[HSE06 on r2SCAN geometries] amorphous In-Ga-Zn-O (In:Ga:Zn = 1:4:1), O atom (bonded to 2 Ga and 1 Zn; to 1 In, 2 Ga and 1 Zn without the defect; 2.59 Å from the defect) at interstitial H (charge -1; as a hydroxyl; nearest metals Zn at 2.4 Å, Ga at 2.5 Å, In at 2.6 Å, Zn at 2.7 Å and Zn at 2.7 Å) (remark: such values missed their lab check; a learned potential made the glass; it may ionize in a larger cell; metals trap two of the electrons, and in HSE06 such forms are almost never as stable as charge +1): ¹⁷O quadrupole coupling constant (C_Q) = 1.64 MHz
[RPBE//rev-vdW-DF2] adsorbed CH3CH2OH on Ir(111) (cyclopentadienyl precoverage 1.9 nm⁻²), surface cell area 1.61 nm² (remark: the same calculation in rev-vdW-DF2 missed its lab check on clean surfaces; the layer has a lower arrangement that the search missed; the clean surface's cell may differ in width; it binds differently on the clean surface): change in adsorbate binding energy from the clean surface (positive = weakened, negative = strengthened) = 0.28 eV
[r2SCAN meta-GGA] Ru (P63/mmc), Mg-O pair (Mg on Ru's site and interstitial O), 96-site supercell, 3.11 Å apart, sharing 2 host neighbours, O beside 4 Ru: V_rel(pair) − ΣV_rel(isolated defects) = 0.0 Å3, maximum host-atom displacement = 0.38 angstrom, q_Bader(Mg) = 1.53 e, d_min(Mg-Ru) = 2.68 angstrom, offset Δr(Mg) from the lattice site = 0.02 angstrom, q_Bader(O) = -0.96 e
[r2SCAN meta-GGA] amorphous Ga-Zn oxide (Ga:Zn = 1:2), Zn atom (bonded to 4 O; 3.49 Å from the defect) at an O vacancy holding one H (charge +1; as H on metal; the missing O was bonded to 1 Ga and 2 Zn; nearest metals Ga at 1.7 Å, Zn at 2.0 Å, Zn at 2.1 Å, Ga at 3.0 Å and Zn at 3.4 Å) (remark: such values missed their lab check; a learned potential made the glass): ⁶⁷Zn quadrupolar coupling constant C_Q = 22.6 MHz, electric field gradient asymmetry parameter = 0.60
[r2SCAN+rVV10] bare amorphous InGaZnO4, band of the Al-O stretch of O bonded to Al and three Zn (mixed with the motion of the slab's own bonds; one mode per cell) at the reacting site before the step AlMe2* → AlMe* + Me* (earlier: AlMe3 monomer dissociates at its bond to Me), 1.2 nm² cell (remark: not checked against measurements; one small patch, and a learned potential made the glass): infrared band strength per cell for out-of-plane polarisation = 2.1 km/mol
[r2SCAN+rVV10//rev-vdW-DF2] Ti(CH3)Cl3* + AlH3* → Ti(CH3)Cl2* + AlH3Cl* on Al3Ti(110) (Al termination) (remark: this method puts whole depositions too far uphill; may include the slab's own magnetism): reaction energy with each species adsorbed separately = 0.10 eV
[a mean-field microkinetic model on r2SCAN+rVV10//rev-vdW-DF2 (worse than guessing on published processes)] thermal ALD of W on W(110) using WOF4 and HCHO, doses: 10 Pa for 2 s then 100 Pa for 10 s, with 5 s purges (remark: this model missed its lab check; saturation is unsure, as dense layers rebuild the surface; no growth of W, with solid C favoured; that may be false, as this functional puts deposition too far uphill): net growth per cycle of tungsten at a deposition temperature of 100 °C = 0.00 atoms/nm², net growth per cycle of tungsten at a deposition temperature of 300 °C = 0.00 atoms/nm², net growth per cycle of tungsten at a deposition temperature of 400 °C = 0.00 atoms/nm²
[r2SCAN+rVV10//rev-vdW-DF2] the reaction HfCp2Cl2* + SiI3* → HfCp2Cl* + SiClI3* on Si-terminated HfSi(210) (axes b < c < a) (remark: the same calculation in rev-vdW-DF2 missed its lab check; an adsorbate has partly split; only an estimate, as no saddle converged): Ea relative to separately adsorbed reactants = 1.73 eV
[HSE06 ΔSCF on r2SCAN+rVV10 geometries] pristine monoclinic HfO2(001), C atom (bonded to H, O and 2 C) of intact adsorbed iPrOH, surface coverage 0.95 nm⁻² (remark: its lab check passed, but had no case like this; the surface is metastable, as it has a lower form; at best metastable, as a reacted form is lower; a bond of the surface opens): C 1s core-level binding energy (CLBE, from the surface's pre-adsorption vacuum level, aligned to one measured peak) = 292.78 eV
[r2SCAN+rVV10] unsupported 8-cation-layer (001) slab cleaved from ferroelectric o-ZrO2 (Pca21), spontaneous polarization along c, (1×2) supercell, 1 O²⁻/53 Å² shifted from the − face to the + face (remark: not checked against measurements; the k-mesh can miss a band edge): electron affinity (positive polarization face) = 3.55 eV, calculated E_gap (counting any surface states) = 3.84 eV
[PBEsol ΔSCF on r2SCAN+rVV10 geometries] pristine Pd(111), Cl atom (bonded to 3 Pd of the surface; one of 2 alike) of reacted Si2Cl6 (split into Cl3Si (on Pd), 2 × Cl (on Pd) and ClSi (on Pd)), surface coverage 0.95 nm⁻² (remark: not checked against measurements; other products may be lower): Cl 2p3/2 BE shift (after adding the work function of the surface without adsorbates, reference: Cl attached to Si in Si2Cl6 vapor) = -2.99 eV
[HSE06 ΔSCF on r2SCAN geometries] 4H-silicon carbide (P63mc, no. 186), B-Ge pair (B_{C}–Ge_{Si}), 4H polytype, charge -1, on the C site with 4 Si at 1.89 Å and the Si site with 4 C at 1.89 to 1.90 Å, atom: Si with 1 B at 1.90 Å and 3 C at 1.90 to 1.91 Å, 1.9 Å from the defect (remark: such values missed their lab check; the frozen core may make Si's shifts 10 to 20% too large): Si 2p binding energy shift with respect to the corresponding site in the pristine bulk = -1.19 eV, Si 2p core-level shift with respect to the site-averaged pristine bulk value = -1.17 eV
[HSE06 hybrid DFT] wurtzite beryllium oxide (P63mc, no. 186), Cr interstitial migration, path: the lowest for long-range travel within one plane, charge +3 (remark: not checked against measurements): activation barrier for hopping = 2.11 eV
[r2SCAN meta-GGA] TiSi2 (titanium disilicide) (Fddd, no. 70), self-supporting film (orientation (111), thickness 1.24 nm), a < b < c setting, 20 atomic layers, Si-terminated on both faces with the cut 0.28 Å above the next Si layer, ordered O adlayer of 4.4 atoms/nm² on the top face, 300 K, current along [1-10] (remark: not checked against measurements; partly reconstructed from the ideal cut): ballistic conductance normalised to width = 6.82 G₀/nm, ballistic conductance per unit area = 0.426 ×10¹⁵ S/m², ballistic conductance per unit area relative to bulk = 0.685, conductivity relative to bulk at the same constant relaxation time = 0.350
[HSE06 hybrid DFT] wurtzite aluminum nitride, Ca-Ge pair (Ca_{Al}–Ge_{Al}), charge +1, spin 1/2, about C1 symmetry, nucleus: Al with 4 N at 1.86 to 1.90 Å, 1.9 Å from the atom with the most spin, the lower in isotropic coupling's size of 2 such (remark: the isotropic part lacks core polarization): ²⁷Al Fermi contact coupling A_iso = -27.4 MHz, ²⁷Al dipolar hyperfine coupling b (A∥ = a_iso + 2b) = 0.81 MHz
[PBE0-D3(BJ)/SMD//B3LYP-D4] aqueous oxidation of the Si-P bond of SiH2(OH)-PH2 (a cluster model of phosphorus-doped silicon) by H2O2, 3 further explicit waters, etchant at 1 mol/L, a second alternative to the lowest path found, multistep oxidation (remark: this method missed its lab check): ΔG‡(25 °C, largest rise from reactants or any earlier minimum) = 99.9 kJ/mol
[rev-vdW-DF2//r2SCAN+rVV10] amorphous Si2N2O with 1.7 NH2, 3.4 OH and 3.4 NH per nm², etch step (*N)(*O)2Si(NH2) + HF(g) + NH3(g) → (*N)(*O)SiF(NH2) + *OH + NH3(g) (HF breaking the Si-O back bond, with NH3 as the proton's relay), at the Si that starts bonded to O at 1.63, O at 1.64, N at 1.71 and N at 1.72 Å, whose 1.63 Å bond breaks, 1.18 nm² cell (remark: r2SCAN+rVV10 missed its lab check on barriers; a higher saddle may lie on the way; a proton is already shared or passed in the adsorbed state; its edge-sharing tetrahedra may be unusually reactive; one patch of a glass that a learned potential made; one site of one small amorphous model; other bonds change too; the saddle covers only a later part of the step; the surface is metastable, as it has a lower form): Ea (from the adsorbed state) = 1.17 eV
[LAK on r2SCAN+rVV10 geometries] Br-substituted 2H-WSe2 (P63/mmc, 2.08% of Se replaced, N_Br = 6.7×10²⁰ cm⁻³), non-SOC calculation, bulk layered phase, ordered array of charge-neutral dopants, undoped lattice constants from r2SCAN+rVV10 (remark: not checked against measurements): lowest majority-spin CBM sublevel shift (doped minus undoped) = -0.166 eV, spectral weight of the lowest CBM-derived majority-spin level = 40 %, doping-induced shift of the second-lowest sublevel of the split conduction band edge (majority spin) = -0.029 eV, majority-spin spectral weight of the second-lowest split conduction-band-edge level = 44 %, majority-spin doping-induced shift of the third-lowest split conduction band edge level = 0.048 eV, spectral weight of level 3 (third-lowest in energy) of the split conduction band edge, majority spin = 10 %
[harmonic transition-state theory on RPBE//rev-vdW-DF2] CNH2* → CNH* + H* on θ-CuAl2(101) (Al/Cu-terminated): log₁₀ of the forward rate constant kf (s⁻¹) at 200 °C = 4.2, log₁₀ of the forward rate constant kf (s⁻¹) at 300 °C = 5.8, log₁₀ of the forward rate constant kf (s⁻¹) at 400 °C = 7.0, log₁₀(k_−1/s⁻¹), reverse step, per site with θ = 1 for each reacting adsorbate, T = 300 °C = 3.2
[r2SCAN+rVV10] hydrogenated amorphous carbon (a-C:H) with 36% H (modelled as C96H54), reaction C=C + NH3 → C(NH2)-CH of one molecule with one C=C bond, at one 1.34 Å bond picked as typical, with the attacked C bonded to 1 H and 2 C, and the double bond's other C to 3 C at angles of 117° and 126° to the bond (remark: this method missed its lab check on reaction energies; the glass is a bond-switching model): reaction energy relative to the gas-phase molecule and the pristine glass (negative = exothermic) = 1.30 eV
[LAK on r2SCAN geometries] amorphous In-Ga-Zn oxide (In:Ga:Zn = 1:1:4), O vacancy holding one H (charge 0; with one electron trapped on metals) (remark: not checked against measurements; a learned potential made the glass; such forms are almost never the stable ones; most sites may ionize in a larger cell; some sites have a separate and much higher structure than the next lower charge's): mean overall electron spin resonance rms line width due to In, Ga and H hyperfine structure across 11 sites = 239.9 mT, second-moment width √M2 of the whole EPR spectrum from In, Ga and H hyperfine couplings (lowest of 11 sites) = 5.4 mT, SD of the complete ESR hyperfine pattern from In, Ga and H (maximum of 11 sites) = 780.2 mT, 1σ spread of ΔB_rms for the full ESR pattern from In, Ga and H hyperfine splittings (11 sites) = 284.1 mT
[HSE06 on r2SCAN geometries] BP:C (F-43m, [C] = 1.3×10²¹ cm⁻³, 3.12% of the B sublattice), without spin-orbit coupling, periodic arrangement of neutral dopant atoms, undoped bulk r2SCAN cell dimensions (remark: this method missed its lab check): calculated bandgap shift upon doping, measured between the host-like band edges = -0.068 eV
[r2SCAN meta-GGA] amorphous In-Zn oxide (In:Zn = 2:1), O atom (bonded to 3 In and 1 Zn; 2.90 Å from the defect) at an O vacancy holding one H (charge -1; as H on metal; the missing O was bonded to 3 In and 1 Zn; nearest metals In at 1.8 Å, In at 2.3 Å, Zn at 2.7 Å, In at 3.7 Å and In at 3.8 Å) (remark: not checked against measurements; a learned potential made the glass; it may ionize in a larger cell; metals trap two of the electrons, and in HSE06 such forms are almost never as stable as charge +1; without the cell's charged background, about 0.2 eV higher per unit of positive charge; with the core hole its sign may differ): ΔEB(O 1s, initial state) with respect to the pristine-film O average = 0.62 eV, O 1s binding energy shift without final-state effects, relative to the same atom in the absence of the defect = 0.47 eV
[r2SCAN meta-GGA] amorphous In-Ga-O with In:Ga = 1:5, O atom (bonded to 2 Ga; 3.16 Å from the defect) at interstitial H (charge +1; as a hydroxyl; nearest metals Ga at 2.4 Å, Ga at 2.5 Å, Ga at 2.6 Å, Ga at 2.8 Å and Ga at 3.1 Å) (remark: such values missed their lab check; a learned potential made the glass; includes a lasting rearrangement of the glass; the sign means little, as η is near 1): ¹⁷O quadrupole coupling constant (C_Q) = -5.33 MHz, electric field gradient asymmetry parameter = 0.98